## MoCr<sub>2</sub>AlC<sub>2</sub> [P6<sub>3</sub>/mmc, No. 194]
PET-OMat-S (machine-learned potential) results
formation energy: -0.11 eV per atom

## RbLi2YCl6 [R-3]
PBEsol results
formation energy: -2.11 eV per atom

## Pb<sub>7</sub>S<sub>3</sub>SeTe<sub>3</sub> [R3m, No. 160]
r2SCAN results
formation energy: -0.59 eV per atom

## MnCo2B4 [Immm]
PBEsol results
formation energy: -0.41 eV per atom

## BiGaSO<sub>6</sub> [P312, No. 149]
LDA results
formation energy: -1.57 eV per atom

## Ag<sub>3</sub>InSnBi [R3, No. 146]
PET-OMAD-S (machine-learned potential) results
formation energy: 0.03 eV per atom

## Ca<sub>4</sub>Hf<sub>3</sub>TiO<sub>11</sub> [Pm, No. 6]
PBEsol results
formation energy: -3.20 eV per atom

## BaCaRuBO<sub>6</sub> [F-43m, No. 216]
HSE06 results
remark: not the ground state
formation energy: -1.64 eV per atom